As measured, CaSe (Fm-3m) has a band gap of 3.85 eV (NaCl type, single crystal, 2 K, indirect, X conduction band to Gamma valence band). rock-salt calcium selenide was studied in DD-RSH-CAM, where its calculated band gap by DD-RSH-CAM equals 3.61 eV.

Within DFT (r2SCAN), RaPd6Ga4 [P-6m2] is found to have a density of 9.89 g/cm³, an energy above competing phases of 37 meV/atom, a cohesive energy of 4.04 eV/atom and a states at Fermi level of 0.42 per eV per atom.

The (10-11) facet of BaPd3Cu2 intermetallic [P6/mmm, No. 191] was studied in DFT (PBEsol), where its surface energy equals 1.4 J/m².

CaGe3Se4 [Pm] was studied in G₀W₀@r2SCAN (with r2SCAN's spin-orbit coupling added), where its calculated least direct gap by G0W0 with spin-orbit coupling equals 0.98 eV and its calculated excess of the least direct gap over the band gap by G0W0 with spin-orbit coupling equals 0.00 eV.